Formula; Symmetry; System; Method; Result
B20 chromium monogermanide; -; -; GGA-PBEsol; formation energy 0.0 eV/atom
In2Pd3Sb; -; (110)-oriented film, ca. 12 Å thick, in the ordered crystal's own setting, outermost In sites occupied by Tl; HSE; work function 4.3 eV
SnCuPdPt; I-4m2; point defect Co_{Pt}, 1 out of 8; r²SCAN; density of states within about 0.4 eV of the Fermi level 0.364 states/eV per atom
GaRh9W2; P4/mmm; point defect Zr_{W}, 1 out of 8; GAM; density of states within about 0.4 eV of the Fermi level 0.786 states/eV per atom